Simulation summary

Formula, Case, Method, Remark, Result
neutral complex [Sb(OH)3] in water, "trigonal pyramidal, S = 0", B3LYP-D4/C-PCM with no outer waters, -, O–H bond length for the most positively charged H 0.972 Å; zero-point energy (ZPE) 98.9 kJ/mol; harmonic ν_s(Sb–L) 568 cm⁻¹; coordination number of the Sb center 3
aqueous [MoOF3(OH)(H2O)], "distorted octahedral, singlet", B3LYP-D4/C-PCM with no outer waters, -, O–H bond length for the most positively charged H 0.976 Å; zero-point energy (ZPE) 124.8 kJ/mol; coordination number of the Mo center 6
aqueous [Pb(C2O4)(H2O)2], "distorted seesaw, singlet, ligand bound by 2 carboxyl O; ligand, in any protonation state: oxalate", B3LYP-D4/C-PCM with no outer waters, -, O–H bond length for the most positively charged H 0.972 Å; zero-point energy (ZPE) 189.0 kJ/mol; coordination number of the Pb center 4
C5H12NO2S⁺ in aqueous solution, "singlet, protonated at amine N and carboxyl O; ligand, in any protonation state: L-methioninate", B3LYP-D4/C-PCM with no outer waters, -, O–H bond length for the most positively charged H 0.977 Å; zero-point energy (ZPE) 471.0 kJ/mol
neutral complex [Fe(C2O4)(H2O)4] in water, "octahedral, quintet, ligand bound by 2 carboxyl O; ligand, in any protonation state: oxalate", B3LYP-D4/C-PCM with no outer waters, -, O–H bond length for the most positively charged H 0.971 Å; zero-point energy (ZPE) 320.3 kJ/mol; coordination number of the Fe center 6
aqueous [Ru(C2H3N3)(OH)(H2O)4]²⁺ ion, "octahedral, doublet, ligand bound by 1 ring N, protonated at ring N; ligand, in any protonation state: 1,2,3-triazole", B3LYP-D4/C-PCM with no outer waters, -, O–H bond length for the most positively charged H 0.974 Å; zero-point energy (ZPE) 468.9 kJ/mol; coordination number of the Ru center 6
[Pt(CH3N5)(OH)(H2O)2]⁺ dissolved in water, "square planar, singlet, ligand bound by 1 ring N, protonated at ring N; ligand, in any protonation state: 5-aminotetrazolate", B3LYP-D4/C-PCM with no outer waters, -, O–H bond length for the most positively charged H 0.975 Å; zero-point energy (ZPE) 343.1 kJ/mol; coordination number of the Pt center 4
aqueous [Zn(C3H4N2)(H2O)5]²⁺, "octahedral, singlet, ligand bound by 1 ring N, protonated at ring N; ligand, in any protonation state: pyrazole", B3LYP-D4/C-PCM with no outer waters, -, O–H bond length for the most positively charged H 0.971 Å; zero-point energy (ZPE) 510.8 kJ/mol; coordination number of the Zn center 6
neutral complex [Zn(C6H6O7)(H2O)3] in water, "octahedral, singlet, ligand bound by 1 alcohol OH and 2 carboxyl O, protonated at carboxyl O and coordinated alcohol O; ligand, in any protonation state: citrate", B3LYP-D4/C-PCM with no outer waters, -, O–H bond length for the most positively charged H 0.971 Å; zero-point energy (ZPE) 532.0 kJ/mol; coordination number of the Zn center 6
aqueous [In(C7H5O2)(H2O)5]²⁺ ion, "octahedral, singlet, ligand bound by 1 carboxyl O; ligand, in any protonation state: benzoate", B3LYP-D4/C-PCM with no outer waters, -, O–H bond length for the most positively charged H 0.974 Å; zero-point energy (ZPE) 600.2 kJ/mol; coordination number of the In center 6
aqueous [GeCl(OH)3], "tetrahedral, singlet", B3LYP-D4/C-PCM with no outer waters, -, O–H bond length for the most positively charged H 0.973 Å; zero-point energy (ZPE) 107.8 kJ/mol; coordination number of the Ge center 4
aqueous [Sn(C3H4N2)(H2O)3]²⁺ ion, "distorted seesaw, singlet, ligand bound by 1 ring N, protonated at ring N; ligand, in any protonation state: pyrazole", B3LYP-D4/C-PCM with no outer waters, -, O–H bond length for the most positively charged H 0.974 Å; zero-point energy (ZPE) 382.9 kJ/mol; coordination number of the Sn center 4
[FeF5(H2O)]2− in water, total spin 5/2 in an octahedral environment, B3LYP-D4/C-PCM with no outer waters, -, O–H bond length for the most positively charged H 0.971 Å; zero-point energy (ZPE) 83.6 kJ/mol; coordination number of the Fe center 6
[CrCl3(OH)(H2O)2]- (solvent: water), "octahedral, S = 3/2", B3LYP-D4/C-PCM with no outer waters, -, O–H bond length for the most positively charged H 0.973 Å; zero-point energy (ZPE) 173.0 kJ/mol; coordination number of the Cr center 6
neutral complex [Ru(C4H4O6)(H2O)3] in water, "octahedral, singlet, ligand bound by 1 alcohol OH and 2 carboxyl O, protonated at alcohol O and coordinated alcohol O; ligand, in any protonation state: L-tartrate", B3LYP-D4/C-PCM with no outer waters, -, O–H bond length for the most positively charged H 0.971 Å; zero-point energy (ZPE) 444.5 kJ/mol; coordination number of the Ru center 6
[Ni(C2H2N3)(H2O)5]⁺ dissolved in water, "octahedral, triplet, ligand bound by 1 ring N; ligand, in any protonation state: 1,2,3-triazole", B3LYP-D4/C-PCM with no outer waters, -, O–H bond length for the most positively charged H 0.971 Å; zero-point energy (ZPE) 454.7 kJ/mol; coordination number of the Ni center 6
[Fe(C3H4N2)2(H2O)4]3+ cation in aqueous media, "octahedral, sextet, ligand bound by 2 ring N, protonated at ring N ×2; ligand, in any protonation state: imidazole", B3LYP-D4/C-PCM with no outer waters, -, O–H bond length for the most positively charged H 0.973 Å; zero-point energy (ZPE) 645.8 kJ/mol; coordination number of the Fe center 6
[Ag(OH)2]- (solvent: water), "linear, spin multiplicity 1", B3LYP-D4/C-PCM with no outer waters, -, O–H bond length for the most positively charged H 0.969 Å; zero-point energy (ZPE) 60.5 kJ/mol; harmonic ν_s(Ag–L) 388 cm⁻¹; coordination number of the Ag center 2
aqueous [Cu(H2NSO3)(H2O)5]⁺, "octahedral, doublet, ligand bound by 1 amide N; ligand, in any protonation state: sulfamate", B3LYP-D4/C-PCM with no outer waters, -, O–H bond length for the most positively charged H 0.973 Å; zero-point energy (ZPE) 435.1 kJ/mol; coordination number of the Cu center 6
[Ru(C10H12N2O8)(H2O)]- (solvent: water), "octahedral, doublet, ligand bound by 2 amine N and 3 carboxyl O; ligand, in any protonation state: ethylenediaminetetraacetate", B3LYP-D4/C-PCM with no outer waters, -, O–H bond length for the most positively charged H 0.970 Å; zero-point energy (ZPE) 697.4 kJ/mol; coordination number of the Ru center 6
aqueous [SeO3(OH)]⁻, "tetrahedral, singlet", B3LYP-D4/C-PCM with no outer waters, -, O–H bond length for the most positively charged H 0.977 Å; zero-point energy (ZPE) 58.6 kJ/mol; coordination number of the Se center 4
aqueous [Bi(C3H4N2)(OH)(H2O)4]²⁺ ion, "pentagonal pyramidal, singlet, ligand bound by 1 ring N, protonated at ring N; ligand, in any protonation state: pyrazole", B3LYP-D4/C-PCM with no outer waters, -, O–H bond length for the most positively charged H 0.972 Å; zero-point energy (ZPE) 478.4 kJ/mol; coordination number of the Bi center 6
[Ru(C2H4NO2)2(H2O)2]⁺ dissolved in water, "octahedral, doublet, ligand bound by 2 amine N and 2 carboxyl O; ligand, in any protonation state: glycinate", B3LYP-D4/C-PCM with no outer waters, -, O–H bond length for the most positively charged H 0.972 Å; zero-point energy (ZPE) 510.6 kJ/mol; coordination number of the Ru center 6
[FeF2(H2O)4]⁺ dissolved in water, total spin 5/2 in an octahedral environment, B3LYP-D4/C-PCM with no outer waters, -, O–H bond length for the most positively charged H 0.973 Å; zero-point energy (ZPE) 268.7 kJ/mol; coordination number of the Fe center 6
aqueous [Sb(H3SiO4)(OH)2(H2O)], "seesaw, singlet, ligand bound by 1 O, protonated at O ×3; ligand, in any protonation state: silicate", B3LYP-D4/C-PCM with no outer waters, -, O–H bond length for the most positively charged H 0.971 Å; zero-point energy (ZPE) 256.4 kJ/mol; coordination number of the Sb center 4
aqueous [Cu(C6H5N3)(H2O)5]²⁺, "octahedral, doublet, ligand bound by 1 ring N, protonated at ring N; ligand, in any protonation state: benzotriazole", B3LYP-D4/C-PCM with no outer waters, a structure keeps a stray imaginary mode, O–H bond length for the most positively charged H 0.973 Å; zero-point energy (ZPE) 607.0 kJ/mol; coordination number of the Cu center 6
aqueous [Ti(C7H4O3)(OH)2(H2O)2], "distorted octahedral, singlet, ligand bound by 1 carboxyl O and 1 phenolic O; ligand, in any protonation state: salicylate", B3LYP-D4/C-PCM with no outer waters, -, O–H bond length for the most positively charged H 0.972 Å; zero-point energy (ZPE) 451.5 kJ/mol; coordination number of the Ti center 6
aqueous [Ni(NH3)5(H2O)]²⁺ ion, "octahedral coordination, spin triplet", B3LYP-D4/C-PCM with no outer waters, -, O–H bond length for the most positively charged H 0.970 Å; zero-point energy (ZPE) 562.9 kJ/mol; coordination number of the Ni center 6
[VO2(O2)(OH)]2− in water, "roughly trigonal bipyramidal, singlet, ligand bound by 2 O; ligand, in any protonation state: peroxide", B3LYP-D4/C-PCM with no outer waters, -, O–H bond length for the most positively charged H 0.968 Å; zero-point energy (ZPE) 62.5 kJ/mol; coordination number of the V center 5
neutral complex [Zr(C2H4NO2)(OH)3(H2O)] in water, "distorted octahedral, singlet, ligand bound by 1 O on N and 1 carbonyl O, protonated at amide N; ligand, in any protonation state: acetohydroxamate", B3LYP-D4/C-PCM with no outer waters, -, O–H bond length for the most positively charged H 0.971 Å; zero-point energy (ZPE) 334.1 kJ/mol; coordination number of the Zr center 6
[Si(C2H4NO2)(OH)5]2− in water, "octahedral, singlet, ligand bound by 1 amine N; ligand, in any protonation state: glycinate", B3LYP-D4/C-PCM with no outer waters, -, O–H bond length for the most positively charged H 0.966 Å; zero-point energy (ZPE) 369.4 kJ/mol; coordination number of the Si center 6
neutral complex [Pb(OH)2(H2O)2] in water, "distorted seesaw, singlet", B3LYP-D4/C-PCM with no outer waters, -, O–H bond length for the most positively charged H 0.971 Å; zero-point energy (ZPE) 182.4 kJ/mol; coordination number of the Pb center 4